crystal & space group & case & theory & remark & result \\
\hline
Ga$_{6}$Se$_{5}$S & - & 2D slab & PBEsol & doubtful & E$_{vac}$ − E$_{VBM}$ 5.9 eV \\
GeBi$_{2}$Sb$_{2}$Se$_{7}$ & P3m1 & - & rev-vdW-DF2 & - & cell volume per atom 27 Å^3/atom \\
fluorite-type CuAl$_{2}$ & Fm-3m & +3% biaxial strain in the (001) plane, other dimensions held & PBEsol & - & minimum optical phonon frequency ω$_{min}$ at the Γ point (imaginary modes negative) 235.5 cm-1 \\
zincblende beryllium selenide & F-43m & - & PBE & - & cell volume per atom 17 Å^3/atom \\